According to DFT-r2SCAN, Ni3 Sb1 (space group P63/mmc, no. 194) has a density of states N(E) averaged over approximately E_F ± 0.2 eV of 0.721 states/eV per atom, a polycrystalline shear modulus in the Voigt-Reuss-Hill approximation of 63.39 GPa, a Hill Young's modulus E_H of 170.8 GPa, a C11 of 281.4 GPa, a C12 of 138.4 GPa and a C13 of 137.6 GPa.
According to revTPSS, B3 Ga2 N1 Sb4 (space group R3m, no. 160) has a density of states N(E) averaged over approximately E_F ± 0.2 eV of 0.282 states/eV per atom.
At the DFT-r2SCAN level, Ba2 Ru1 Se6 Sr1 (space group I4/m, no. 87) shows a density of states N(E) averaged over approximately E_F ± 0.2 eV of 0.464 states/eV per atom, a spin polarization around the Fermi energy of -59.93 % and a highest spin magnetic moment among all atomic sites of 0.979 μB.
According to DFT-r2SCAN, AgCu4NiSn2 (space group Pmm2) (-3% uniaxial strain along [010], other dimensions held) has a density of states N(E) averaged over approximately E_F ± 0.2 eV of 0.323 states/eV per atom, a strain energy of 7.937 meV atom⁻¹ and a uniaxial stress σ (positive in tension) of -5.880 GPa.
According to WC, C1 Mo1 N1 Ti1 (space group R3m, no. 160) (on the lattice of ZrMoCN) has a density of states N(E) averaged over approximately E_F ± 0.2 eV of 0.465 states/eV per atom and a mean Fermi speed of 4.278 10⁵ m/s.
According to DFT-r2SCAN, Ag2 Al1 Cu4 (space group R3m, no. 160) has a density of states N(E) averaged over approximately E_F ± 0.2 eV of 0.274 states/eV per atom.
At the HSEsol level, Al2 Ir1 Mg4 Pt1 (space group P-6m2, no. 187) (-1% biaxial strain in the (0001) plane) shows a density of states N(E) averaged over approximately E_F ± 0.2 eV of 0.309 states/eV per atom.
According to MS-B86bl, C1 Ca1 Fe1 (space group P4/nmm, no. 129) has a density of states N(E) averaged over approximately E_F ± 0.2 eV of 0.553 states/eV per atom.